LaY2Co4Ga2 (C2/m) by r2SCAN -> La magnetic moment -0.08 Bohr magnetons, Y magnetic moment -0.11 Bohr magnetons
Nb5Mo4Au (P4/mmm) by r2SCAN -> CIELAB lightness 81, CIELAB red-green coordinate a* 3, CIELAB b* 4, C* (CIELAB color) 5